First-principles data

Compound  Symmetry  System  Method  Remark  Result
amorphous form of InGaZnO<sub>4</sub>  -  O atom (bonded to 2 In, 1 Ga and 1 Zn; 3.85 Å from the defect) at interstitial H (charge +1; as a hydroxyl; nearest metals Zn at 2.3 Å, Zn at 2.4 Å, Zn at 2.5 Å, In at 2.5 Å and In at 2.7 Å)  DFT (r2SCAN)  not checked against measurements; a learned potential made the glass; without the cell's charged background, about 0.2 eV higher per unit of positive charge; with the core hole its sign may differ  initial-state O 1s binding-energy shift (relative to its element's mean in the defect-free film) -0.04 eV; initial-state O 1s binding-energy shift (relative to the same atom without the defect) 0.05 eV
the reaction CH3CH2CHC* → CH2CH2CHC* + H* on Ru(0001)  -  -  RPBE//rev-vdW-DF2  not checked against measurements  reaction energy (each species adsorbed separately) 0.21 eV
benzotriazole adsorbed on bare θ-TaN(0001), ending in Ta  -  coverage 1.12 × 10¹⁴ cm⁻², molecular state  r2SCAN+rVV10  the surface is metastable, as it has a lower form  net Bader charge on the adsorbate -2.77 e; work function change on adsorption -1.51 eV
gaseous Ge(allyl)Cl3  -  name: (allyl)trichlorogermane  binary-encounter-Bethe (BEB) theory on Hartree-Fock orbitals with an ωB97M-V threshold  not checked against measurements  total electron-impact ionization cross section at 70 eV 18.5 Å²; total electron-impact ionization cross section at 100 eV 17.9 Å²; total electron-impact ionization cross section at 200 eV 14.0 Å²; total electron-impact ionization cross section at 500 eV 8.06 Å²; total electron-impact ionization cross section at 1000 eV 4.84 Å²
perovskite SrTiO<sub>3</sub>:Ga,F (1 Ga_Ti + 1 F_O per 4 f.u.)  -  Pm-symmetry configuration, lowest in energy of those found, stress σ = 0  r2SCAN+rVV10  not checked against measurements  effective coordination number of Ti 5.8; largest displacement of Ti from its ideal site 0.17 Å; mean bond length of Ga 1.965 Å; shortest bond of Ga 1.917 Å; effective coordination number of Ga 5.9; largest displacement of Ga from its ideal site 0.08 Å
BPSG (Si<sub>28</sub>B<sub>6</sub>P<sub>4</sub>O<sub>75</sub> model, Si:B:P = 14:3:2)  -  reaction P=O + H2O → P(OH)-OH of one molecule with one P=O bond, at one 1.45 Å bond picked as typical, with the attacked P bonded to O at 1.45, O at 1.57, O at 1.57 and O at 1.58 Å, and the double bond's O to P at 1.45 Å, the 2nd of 2 such  PBE0-D3(BJ) on r2SCAN+rVV10 geometries  the glass is a bond-switching model  theoretical gap of the cell at Γ (before the molecule comes) 7.78 eV; theoretical gap of the cell at Γ (with the molecule beside it, before it reacts) 7.89 eV; theoretical gap of the cell at Γ (at the transition state) 7.19 eV; theoretical gap of the cell at Γ (in the product) 7.81 eV
substitutional defect Sb_Ga in an unsupported GaTe sheet one monolayer thick  -  -  dielectric-dependent range-separated hybrid r2SCAN  a charge is only barely stable; such values missed their lab check  transition level above valence band (-1/-2) 2.78 eV; transition level below conduction band (-1/-2) 0.06 eV; transition level relative to the vacuum level (-1/-2) -3.31 eV
F_O in a-Ga<sub>2</sub>O<sub>3</sub>  -  O site, originally CN = 3 with r(O–Ga) = 1.85, 1.85, 1.96 Å  HSE06 (relaxed in HSE06)  a learned potential made the glass; not checked against measurements; one site in one model  reaction energy of filling the O vacancy (negative if favourable) (from ½F2, charge 0 when empty and +1 when filled, Fermi level at the conduction band minimum) -3.96 eV; reaction energy of filling the O vacancy (negative if favourable) (from ½F2, charge +2 when empty and +1 when filled, Fermi level at the conduction band minimum) -5.35 eV
the reaction CH2CC* + O* → CHCC* + OH* on Mo(111)  -  -  harmonic transition-state theory on RPBE//rev-vdW-DF2  -  log10 of the forward rate constant in s⁻¹ (200 °C, per site at unit coverages) 1.6; log10 of the forward rate constant in s⁻¹ (300 °C, per site at unit coverages) 3.6; log10 of the forward rate constant in s⁻¹ (400 °C, per site at unit coverages) 5.0; log10 of the backward rate constant in s⁻¹ (300 °C, per site at unit coverages) 6.9
perovskite BaTiO3 with 2 Zr for Ti in 8 formula units  -  one quasi-random cell, stress-free, space group Cm, pseudocubic axes a ≤ b ≤ c  DFT (LDA)  not checked against measurements; includes local shifts around the defects  mean polar displacement of Ti along a 0.065 Å; mean polar displacement of Ti along b 0.065 Å; mean polar displacement of Ti along c 0.160 Å
Mo3CoB3  Cmcm  r2SCAN structure, axes a < b < c  DFT-PBEsol  -  ballistic conductance per area (across the (111) plane) 0.498 ×10¹⁵ S/m²
amorphous SiO<sub>2</sub> with a monoclinic HfO<sub>2</sub>(001) overlayer  -  O atom (bonded to 4 Hf at 2.07 to 2.79 Å; 1.9 Å from the defect's centre; 2.2 Å into the monoclinic HfO2 from the interface) at an O vacancy (charge +2; 1.5 Å into the monoclinic HfO2 from the interface) in a stack  r2SCAN ΔSCF on HSE06 geometries  atoms' shifts narrowly missed their lab check; one small model of the interface  core-level O 1s binding-energy shift (relative to the same atom without the defect) 0.99 eV
β-Si<sub>3</sub>N<sub>4</sub>(0001) slab capped with 6.0 NH<sub>2</sub>/nm² and 6.0 NH/nm²  -  etch step (*N)2(*NH)Si(OCH3) + HF(g) + H2O(g) → (*N)2SiF(OCH3)···*NH2 + H2O(g) (HF adding across the Si-N back bond (to *NH), with H2O as the proton's relay), 1.50 nm² slab model  RPBE//r2SCAN+rVV10  r2SCAN+rVV10 missed its lab check on barriers  activation barrier (from the adsorbed state) 1.37 eV; transition-state energy (relative to the separated reactants) 0.74 eV; reverse barrier (from an intermediate) 0.41 eV; overall barrier (largest rise from any state to a later one, desorption included) 1.41 eV
a shorted capacitor of polar (Pca21) Hf0.5Zr0.5O2 (111) between Mo-ended MoN(0001) electrodes  -  6 cation planes thick, ordered alloy, NiAs-type MoN strained to fit the film, abrupt single-domain model, polarization counted from cubic fluorite  TASK on r2SCAN+rVV10 geometries  the same calculation in HSE06 missed its lab check; the electrode is strained by up to 5.4%  electron barrier (interface that the polarization points away from) 1.74 eV; electron barrier (interface that the polarization points toward) 1.43 eV; hole barrier (interface that the polarization points away from) 3.58 eV; hole barrier (interface that the polarization points toward) 3.88 eV
fcc Cu symmetric tilt Σ5 (210)/[001] GB with In solute  -  solute concentration at the boundary of 1 atom/0.86 nm²  DFT-PBEsol  only its sign in r2SCAN was checked against measurements  Rice-Wang change in the work of separation per solute atom (negative if embrittling) (solute at its most stable site on either fracture surface) -0.48 eV
ordered Hf<sub>0.5</sub>Zr<sub>0.5</sub>O<sub>2</sub>  Pc  aluminum-on-zirconium substitution, polar orthorhombic phase, Hf and Zr in alternate (001) planes, charge +1, spin 1, about C1 symmetry, nucleus: Zr with 7 O at 2.00 to 2.51 Å, 2.51 Å from the atom with the most spin  hybrid DFT (HSE06)  a lower, rearranged state exists; the isotropic part is numerically unsure by about 3 MHz; the isotropic part lacks core polarization  principal ⁹¹Zr hyperfine value (smallest in size) 2.01 MHz; principal ⁹¹Zr hyperfine value (middle in size) 2.28 MHz; principal ⁹¹Zr hyperfine value (largest in size) 2.51 MHz
aqueous conversion of [Hf(C6H5O7)(OH)(H2O)3] (capped trigonal prismatic, singlet, ligand bound by 1 alcohol O and 2 carboxyl O, protonated at carboxyl O) to [Hf(C6H5O7)(OH)(H2O)4] (square antiprismatic, singlet, ligand bound by 1 alcohol O and 2 carboxyl O, protonated at carboxyl O)  -  balanced by liquid water; ligand, in any protonation state: citrate  ωB97M-V/SMD//B3LYP-D4 with 12 explicit outer waters and a learned potential's vibrations  not checked against measurements; unsure by about 10 kJ/mol  standard Gibbs energy change at 25 °C 3.0 kJ/mol
amorphous oxide of In and Ga in the atomic ratio 3:1  -  O atom (bonded to 2 In and 1 Ga at 1.93 to 2.10 Å), defect-free, melt-quenched sample 2  HSE06 on r2SCAN geometries  such values missed their lab check; a learned potential made the glass  quadrupole coupling C_Q of ¹⁷O 2.90 MHz
amorphous SiO<sub>2</sub> with a surface OH density of 4.1 nm⁻²  -  band of the wag of CH2 bonded to two C (one mode per cell) at the reacting site after the step O-H* + Si(nPr)(OMe)3 → O-Si(nPr)(OMe)2* + MeOH, A<sub>cell</sub> = 1.5 nm²  r2SCAN+rVV10  such values missed their lab check in r2SCAN+rVV10; one small patch, and a learned potential made the glass; the product may have lower forms  harmonic wavenumber 1364 cm-1
gaseous NbF5(CO)  -  -  PBE0-D3(BJ)  -  dipole moment 1.69 D; HOMO energy -11.63 eV; theoretical HOMO-LUMO gap 8.66 eV; zero-point energy 48.9 kJ/mol; standard entropy at 298 K 404 J/(mol K); harmonic wavenumber of the strongest infrared band 693 cm-1
SiCH3* -> CH3* + Si* on NbSi2(10-12) with Si termination  -  -  rev-vdW-DF2  this method missed its lab check; the surface itself rearranges  activation barrier from the adsorbed reactant 1.68 eV
alpha-GaN  -  interstitial ruthenium, at the lowest point of the migration energy curve  hybrid DFT (HSE06)  not checked against measurements  relaxation volume (charge +2, Fermi level at the valence band top) 13.2 Å³; relaxation volume (charge +2, Fermi level at the conduction band bottom) 25.4 Å³
GaAu  Pnma  r²SCAN meta-GGA geometry, axes labelled c, a, b from longest to shortest  hybrid DFT (HSE06)  -  product ρλ of resistivity and mean free path (constant mean free path, along a) 9.63 ×10⁻¹⁶ Ω m²; product ρλ of resistivity and mean free path (constant mean free path, along b) 14.7 ×10⁻¹⁶ Ω m²; product ρλ of resistivity and mean free path (constant mean free path, along c) 19.3 ×10⁻¹⁶ Ω m²; product ρλ of resistivity and mean free path (constant mean free path, from the conductivity's mean over directions) 13.4 ×10⁻¹⁶ Ω m²
amorphous In-Ga-Zn oxide (In:Ga:Zn = 10:1:1)  -  In atom (with a share of the trapped electrons; neighbours O at 2.16, 2.23, 2.33 and 2.64 Å; nearest metal In at 3.03 Å; 3.27 Å from the defect) at an O vacancy holding one H (charge -1; as H on metal; the missing O was bonded to 2 In and 1 Ga; nearest metals Ga at 2.0 Å, In at 2.7 Å, In at 3.0 Å, In at 3.1 Å and In at 3.4 Å)  DFT (r2SCAN)  such values missed their lab check, which had only other elements; a learned potential made the glass; it may ionize in a larger cell; metals trap two of the electrons, and in HSE06 such forms are almost never as stable as charge +1; includes a lasting rearrangement of the glass  quadrupole coupling C_Q of ¹¹⁵In -186 MHz; field-gradient asymmetry η 0.35
RuSi  Pm-3m  free-standing 0.57 nm diameter [100] nanowire, 6 atoms per repeat, as Ru3Si3  RPBE on rescaled r2SCAN geometries  not checked against measurements  excess energy over the bulk crystal (0 K) 1.153 eV/atom; excess energy per nominal surface area (0 K) 2.08 J/m²
gas-phase reaction [SnF2]2 → 2 SnF2  -  -  r2SCAN-D4//PBE0-D3(BJ)  -  dissociation enthalpy at 298 K 161.6 kJ/mol
amorphous HfO<sub>2</sub> with 6.7 F/nm²  -  ligand transfer F* + Zn(CH3)2 → CH3* + ZnF(CH3), which hands CH3 to a top Hf atom (originally bonded to 5 F and 1 O), A = 1.19 nm² per surface cell  transition-state theory on RPBE//r2SCAN+rVV10  r2SCAN+rVV10 missed its lab check on barriers; a higher saddle may lie on the way; a lower path may exist; one patch of a glass that a learned potential made; the barrier may be largely the molecule's release from another site; the products lie above the transition state; the surface is metastable, as it has a lower form  log10 of the rate of crossing the barrier in s⁻¹ (from the gas at 1 Torr, per free site, 150 °C) -15.2; log10 of the rate of crossing the barrier in s⁻¹ (from the gas at 1 Torr, per free site, 250 °C) -12.0; log10 of the rate of crossing the barrier in s⁻¹ (from the gas at 1 Torr, per free site, 350 °C) -9.8
amorphous oxide of In and Ga in the atomic ratio 1:1  -  O atom (bonded to 3 In and 1 Ga; 3.01 Å from the defect) at interstitial H (charge +1; as a hydroxyl; nearest metals Ga at 2.4 Å, In at 2.6 Å, Ga at 2.9 Å, In at 3.0 Å and In at 3.2 Å)  LAK on r2SCAN geometries  such values missed their lab check; a learned potential made the glass  quadrupole coupling C_Q of ¹⁷O 2.04 MHz
amorphous Si<sub>2</sub>N<sub>2</sub>O network  -  reaction Si-N + H2 → Si-H + H-N of one molecule with one Si-N bond, attack at Si bearing 1 O and 3 N, one 1.75 Å bond chosen as representative, leaving N attached to 3 Si with its other bonds 119° and 132° from it  r2SCAN on r2SCAN+rVV10 geometries  barely checked against measurements; a learned potential made the glass; other bonds change too; probably about 0.2 eV too low, to judge by coupled cluster on molecules; the highest of 2 saddles  transition-state energy (relative to the free gas and the empty glass) 2.99 eV; activation barrier (from the molecule's lowest state beside the bond) 2.42 eV
AlMe3 adsorbed on bare hexagonal La2O3(0001)  -  coverage 0.83 × 10¹⁴ cm⁻², molecular state  HSE06-D3//r2SCAN+rVV10  not checked against measurements; counts from the monomer, though the vapour can be largely dimers  adsorption energy (negative if bound) -2.81 eV
water attack on cluster-modeled GeO<sub>2</sub> (GeCl(OH)<sub>2</sub>-OGeH<sub>3</sub>) with Ge-O bond rupture in aqueous solution  -  3 additional explicit water molecules, pure water, associative mechanism  LC-ωPBE-D3(BJ)/SMD//B3LYP-D4  this method missed its lab check  Gibbs energy barrier at 25 °C (largest rise from the reactants or any minimum reached first) 32.3 kJ/mol; log10 of the Eyring rate per bond in s⁻¹ (25 °C, in pure water) 7.1
interstitial O<sub>2</sub> molecule in a-InGaZnO of composition In:Ga:Zn = 3:2:1  -  cavity-adjacent site, triplet η¹-O<sub>2</sub> on In when q = 0, r(In–O) = 2.63 Å, terminal O not metal-coordinated, E<sub>C</sub> − E<sub>F</sub> = 0, relative to O<sub>2</sub>(g)  HSE06 (relaxed in HSE06)  a learned potential made the glass; not checked against measurements, and a related check on crystals missed; without dispersion; one site in one model  formation energy (charge 0) 1.00 eV; formation energy (charge -1) -0.06 eV; formation energy (charge -2) -0.27 eV